First-principles data

splitting of surface-bound MoO2N into surface-bound MoON and one oxygen adatom on the (001) face of beta-Mo2N terminated by molybdenum and nitrogen
functional: harmonic transition-state theory on RPBE//rev-vdW-DF2
log10 of the forward rate constant in s⁻¹ at 200 °C: -0.2
log10 of the forward rate constant in s⁻¹ at 300 °C: 2.2
log10 of the forward rate constant in s⁻¹ at 400 °C: 3.8
base-10 logarithm of the per-site reverse rate constant in s⁻¹ at 300 °C and unit coverages: 9.9

the reaction NbCp(CO)3* → NbCp(CO)2* + CO* on Si-terminated NbSi2(10-12)
functional: harmonic transition-state theory on r²SCAN+rVV10//rev-vdW-DF2
remark: the same calculation in rev-vdW-DF2 missed its lab check on barriers; the surface itself rearranges; the barrier may be too low, as DFT didn't follow the whole path; the barrier may be far too high, as the path may not begin at the reactant's lowest pose; an earlier saddle may be higher
log10 of the forward rate constant in s⁻¹ at 200 °C: 8.8
log10 of the forward rate constant in s⁻¹ at 300 °C: 9.6
log10 of the forward rate constant in s⁻¹ at 400 °C: 10.2

breakdown of CH3C(CH)O already adsorbed on tungsten (110) into CH3CO* and CH*
functional: harmonic transition-state theory on RPBE//rev-vdW-DF2
log10 of the forward rate constant in s⁻¹ at 200 °C: 7.7
log10 of the forward rate constant in s⁻¹ at 300 °C: 8.6
log10 of the forward rate constant in s⁻¹ at 400 °C: 9.3
base-10 logarithm of the per-site reverse rate constant in s⁻¹ at 300 °C and unit coverages: 0.4

the reaction SiH2Cl2* → SiH2Cl* + Cl* on Mo(111)
functional: harmonic transition-state theory on optB88-vdW//rev-vdW-DF2
remark: the same calculation in rev-vdW-DF2 missed its lab check on barriers; it probably has a faster way to split
log10 of the forward rate constant in s⁻¹ at 200 °C: 11.9
log10 of the forward rate constant in s⁻¹ at 300 °C: 12.1
log10 of the forward rate constant in s⁻¹ at 400 °C: 12.2
base-10 logarithm of the per-site reverse rate constant in s⁻¹ at 300 °C and unit coverages: -5.9
log10 of the fraction of gas-phase collisions with the surface that lead to reaction at 300 °C: 0.0